Simulation summary

According to r2SCAN+rVV10, MoZr2Se3Te3 [Cm, no. 8] (remark: not the ground state) has an avg. NN distance at the Mo site (6 neighbors) of 2.687 Å.

According to rVV10, Mo2PtS6 [C2/m, no. 12] has an avg. NN distance at the Mo site (6 neighbors) of 2.477 Å.

According to r2SCAN+rVV10, ordered MoS1.5Se0.5 [Pm, no. 6] has an avg. NN distance at the Mo site (6 neighbors) of 2.469 Å.

At the r2SCAN+rVV10 level, Mo3Se4TeS [Cm, no. 8] shows an avg. NN distance at the Mo site (6 neighbors) of 2.578 Å.

According to rVV10, MoTiSe2Te2 [P2/m] has an avg. NN distance at the Mo site (6 neighbors) of 2.659 Å.

According to DFT (r2SCAN), NbWMoO9 [P3m1] (remark: doubtful) has an avg. NN distance at the Mo site (6 neighbors) of 1.926 Å.

At the DFT (r2SCAN) level, MoNbCN [P21/m, no. 11] shows an avg. NN distance at the Mo site (6 neighbors) of 2.235 Å.